DFT results

| Formula | Symmetry | Theory | Remark | E_form [eV per atom] |
|---|---|---|---|---|
| Al₂Ni₃ZnTi₂ | P-4m2, #115 | LDA | - | -0.57 |
| NbHf₃C₂N₂ | Pmm2, #25 | HSE06 | doubtful: it includes the strain energy of another functional's geometry | -1.37 |
| Ag₂Na₂Br₃I | P4/mmm, #123 | PET-OMAD-S (machine-learned potential) | - | -0.93 |
| La2Ag2SiGa | P3m1 | r²SCAN | - | -0.55 |
| Sn3Pb3Si2 | P3m1 | PBEsol | - | 0.28 |
| CuIr₂Ba | R3m, #160 | r²SCAN | - | -0.21 |
| Zr2ZnN | R-3m | PBEsol | - | -1.07 |
| Pt₄BP | P4/mmm, #123 | mBEEF | - | -0.29 |
| CsTl2NbTe4 | I-42m | AM05 | - | -0.44 |
| TaTl₃Te₄ | I-43m, #217 | WC | - | -0.21 |
| PdPt₂Y | P4/mmm, #123 | PET-OMat-S (machine-learned potential) | - | -0.97 |
| BiRbFr₂H₃F₃ | Fmm2, #42 | PET-MAD-S 1.6 (machine-learned potential) | - | -1.41 |
| Hg₂Cd₂Se₃Te | P3m1, #156 | HSE06 | - | -0.49 |
| Ni5PtRh2 | I4/mmm | MACE-MPA-0 (machine-learned potential) | - | 0.01 |
| SnRhNb half-Heusler | - | SevenNet-l3i5+D3(BJ) (machine-learned potential) | - | -0.48 |
| zirconium germanate | I4₁/amd, #141 | r²SCAN | - | -2.78 |